First-principles data

With DFT-r2SCAN, we obtain for Ca2Ag2Al3Ga3 (C2) (remark: doubtful) a CaAgGa3–CaAgAl3 mixing energy (I4mm endmembers as reference) of -50.02 meV/atom.
Calculations on Cr replacing Cu in copper gold fluoride (CuAuF5) (C2/c) (1 in every 4 substituted) with DFT (LDA) (remark: doubtful: it includes the strain energy of another functional's geometry) yield a ΔE_sub of -4.62 eV.
With DFT-HSE06, we obtain for the (11-20) surface of Cd3Zn2SSe4 (R3m) (4.1 Å film) an E_vac − E_VBM of 6.42 eV.
With DFT-PBEsol, we obtain for lanthanum uranium tungsten boride (LaUW2B8) (Amm2) a crystallographic density D_x of 10.72 g/cm3, an average nearest-neighbor distance of 2.018 Å, an a of 3.647 Å, a b lattice parameter of 7.417 Å, a lattice parameter c of 9.515 Å and an average bond length from U to its 18 closest atoms of 2.820 Å.
Calculations on the (001) surface of Pd2Ag5 (C2/c) (3.7 Å film) with r2SCAN+SOC yield a DOS near E_F (about ±0.2 eV) of 0.422 states/eV per atom.
With DFT (LDA), we obtain for the Cd3O2Cl2 (010) surface (P2_1/c) (10.1 Å slab) a CBM depth below vacuum of 5.29 eV.
Calculations on the Mg2Cd2S3Se (010) surface (Cm) (8.2 Å slab) with DFT-HSE06 yield a calculated E_g (direct) of 3.266 eV.
With DFT-PBEsol, we obtain for Hf replacing W in tetragonal tungsten trioxide (P4/ncc) (1 in every 8 substituted) (remark: doubtful: the moment doesn't fit the electron count, so bands are partly filled on this k-mesh) a total spin magnetic moment of the cell of 0.664 μ_B and a largest local spin magnetic moment μ_spin of 0.068 μ_B.